Simulation summary

Formula & Space group & System & Functional & Isotropic ¹⁴N hyperfine coupling a [MHz] & Axial ¹⁴N hyperfine coupling b (A∥ = a + 2b) [MHz] & Quadrupole coupling eQVzz/h of ¹⁴N [MHz] & Net spin on the atom (in its Voronoi cell) [electrons] \\
\hline
wurtzite AlN & P63mc & S on N's site next to a vacancy of N, charge +1, spin 1/2, about C1 symmetry, nucleus: N with 4 Al at 1.87 to 1.89 Å, 4.52 Å from the atom with the most spin & PBEsol on HSE06 geometries & 18.1 & 2.24 & 0.08 & 0.050 \\